F9 Sb1 Xe2 [Cc], Sb-121 Mossbauer data | r²SCAN+rVV10 | isomer shift against InSb (Sb): 9.94 mm/s | quadrupole coupling (Sb): 0.77 mm/s | field gradient Vzz (Sb): -1.75 ×10²¹ V/m² | field gradient's asymmetry (Sb): 0.73
Cs2 Fe1 Te3 [Cmcm] | r²SCAN+rVV10 | magnetic moment: 0.0 μB/atom
Li5 Nb6 O18 [P1] | r²SCAN | mean Bader basin volume (Li): 3.1 Å³ | mean Bader basin volume (Nb): 9.1 Å³ | mean Bader basin volume (O): 13.9 Å³
C12H36AgBiI12N4 [P-1] | HSE | calculated least direct gap: 2.92 eV | calculated band gap with spin-orbit coupling: 2.00 eV | calculated least direct gap with spin-orbit coupling: 2.02 eV
Ca1 Ni4 P2 [R-3m] | r²SCAN | mean Bader charge (Ca): 1.40 e | mean Bader charge (Ni): 0.02 e | mean Bader charge (P): -0.75 e
Ga2 La1 Sc1 Zn2 [P-3m1] | r²SCAN | permittivity at 633 nm (ε1): 4.0 | permittivity at 633 nm (ε2): 21
Ag1 F6 In1 Zn1 [P-31c] | r²SCAN | distance to the next valence band: 0.00 eV
Nb5 P1 Si2 [I4/mcm] | r²SCAN | interband ε2 (3 eV): 16 | interband ε2 (5 eV): 12
B2 La1 Rh1 Ru2 [Cmmm] | r²SCAN | resistivity times mean free path along worst axis: 17.4 ×10⁻¹⁶ Ω m²
As3 Hf1 O12 Ta1 [R3c] | r²SCAN shifted to the HSE06 gap | onset of direct absorption at 1 per μm: 5.89 eV | calculated onset above band gap: 0.12 eV | onset of direct absorption at 10 per μm: 6.12 eV | direct absorption at 589 nm: 0.00 per μm | efficiency of an ideal solar cell 0.5 μm thick by direct absorption: 0.0 %
Ga1 Pd6 Pt3 [P2_1/m] | r²SCAN | plasma frequency: 3.43 eV | rms Fermi velocity: 2.45 ×10⁵ m/s | resistivity times mean free path: 12.0 ×10⁻¹⁶ Ω m² | lowest plasma frequency: 3.30 eV | highest plasma frequency: 3.58 eV | resistivity times mean free path along best axis: 10.9 ×10⁻¹⁶ Ω m²
Br1 Cl4 K5 [R-3m] | r²SCAN+rVV10 | electrons per atom (filled shells, K 3p): 6.0 | band centre from the valence band top (filled shells, K 3p): -11.37 eV | electrons per atom (filled shells, Br 4p): 5.8 | band centre from the valence band top (filled shells, Br 4p): -0.45 eV | electrons per atom (filled shells, Cl 3p): 5.8 | band centre from the valence band top (filled shells, Cl 3p): -1.00 eV
Br6 Te1 Tl2 [P4/mnc] | r²SCAN+rVV10 | gap slope with pressure: -88.6 meV/GPa | calculated gap slope with log volume: 1.82 eV | calculated least direct gap slope with log volume: 1.38 eV | hydrostatic bulk modulus: 20.6 GPa
H4 K1 Na3 [I4/mmm] | r²SCAN | electrons per atom (filled shells, K 3p): 6.0 | band centre from the valence band top (filled shells, K 3p): -12.44 eV | electrons per atom (filled shells, H 1s): 1.6 | band centre from the valence band top (filled shells, H 1s): -0.74 eV
Ca1 La1 S2 [P4/mmm] | r²SCAN | field gradient Vzz (Ca): 0.18 ×10²¹ V/m² | field gradient's asymmetry (Ca): 0.00 | quadrupole coupling size (Ca): 0.177 MHz | highest NQR line (Ca): 0.038 MHz | field gradient Vzz (La): 1.30 ×10²¹ V/m² | field gradient's asymmetry (La): 0.00
Cs2EuTa6Cl18 [R-3] | r²SCAN+rVV10 | volume: 25 Å³/atom